DFT results

With SevenNet-l3i5 (machine-learned potential), we obtain for the (10-10) surface of CaPt2 (P63/mmc) (4.6 Å film) a surface energy of 1.07 J/m².
With MEAM (force field), we obtain for a (010)-oriented orthorhombic FeCo₅ surface (Cmmm, orthorhombic) (10.5 Å film) a surface energy of 2.35 J/m².
With DFT-HSE06, we obtain for a (100)-oriented monoclinic Fe₄Pt₂Pd₂Ni surface (C2/m, monoclinic) (5.4 Å film) (remark: doubtful: it includes the strain energy of another functional's geometry) a surface energy of 1.82 J/m².
With HSE12, we obtain for a (100)-oriented MoSi2-type OsAl₂ surface (9.5 Å film) (remark: doubtful: it includes the strain energy of another functional's geometry) a surface energy of 3.15 J/m².
With DFT (LDA), we obtain for a (112̄0)-oriented rhombohedral InGaP₂ surface (R3̄m, rhombohedral) (9.9 Å film) (remark: doubtful: it includes the strain energy of another functional's geometry) a surface energy of 0.82 J/m².
With MACE-MPA-0 (machine-learned potential), we obtain for the (100) surface of TaW3 (Immm) (9.5 Å film) a surface energy of 3.82 J/m².
Calculations on a (101)-oriented tetragonal YB₄ surface (P4/mbm, tetragonal) (6.9 Å film) with DFT-PBEsol yield a surface energy of 2.51 J/m².
Calculations on the (110) surface of YSc2Cu (Cmcm) (12.7 Å film) with vdW-DF2 (remark: doubtful: it includes the strain energy of another functional's geometry) yield a surface energy of 1.31 J/m².
With HSE12s, we obtain for a (100)-oriented orthorhombic Ni₃Al surface (Pmmn, orthorhombic) (4.0 Å film) (remark: doubtful: it includes the strain energy of another functional's geometry) a surface energy of 1.92 J/m².
With N12, we obtain for a (112̄0)-oriented rhombohedral MgPbS₂ surface (R3̄m, rhombohedral) (9.7 Å film) (remark: doubtful: it includes the strain energy of another functional's geometry) a surface energy of 0.52 J/m².
With PET-OMAD-S (machine-learned potential), we obtain for a (112̄0)-oriented rhombohedral MgCdHg₃S₅ surface (R3m, rhombohedral) (6.2 Å film) a surface energy of 0.37 J/m².
Calculations on a (001)-oriented tetragonal GaO surface (P4₁2₁2, tetragonal) (9.0 Å film) with WC (remark: doubtful: it includes the strain energy of another functional's geometry) yield a surface energy of 1.66 J/m².